Computed values

clean W(110), bis(cyclopentadienyl)dihydridomolybdenum adsorbed on a full inhibitor layer of (dimethylamino)trimethylsilane (bound by SiMe3(NMe2) → SiC5H14N* + ½ H2; 2.0 per nm²), less one molecule per cell,, slab cell with a surface area of 1.48 nm² by transition-state theory on optB88-vdW//r2SCAN+rVV10 (remark: not checked against measurements; with estimated vibrations) => kB T² d ln k_des/dT for molecular desorption at 250 °C 3.93 eV, log10 k_des (k_des in s⁻¹) for desorption of the intact molecule at 150 °C -28.9, log10 k_des (k_des in s⁻¹) for desorption of the intact molecule at 250 °C -19.9, log10 k_des (k_des in s⁻¹) for desorption of the intact molecule at 350 °C -13.9
amorphous HfO2 with 6.7 OH per nm², MoCl5 adsorbed, 1.19 nm² cell by transition-state theory on rev-vdW-DF2//r2SCAN+rVV10 (remark: not checked against measurements; includes a rearrangement of the surface; one patch of a glass that a learned potential made) => kB T² d ln k_des/dT for molecular desorption at 250 °C 2.35 eV, log10 k_des (k_des in s⁻¹) for desorption of the intact molecule at 150 °C -10.1, log10 k_des (k_des in s⁻¹) for desorption of the intact molecule at 250 °C -4.7, log10 k_des (k_des in s⁻¹) for desorption of the intact molecule at 350 °C -1.0, log10 k_des (k_des in s⁻¹) for desorption of the intact molecule at 450 °C 1.6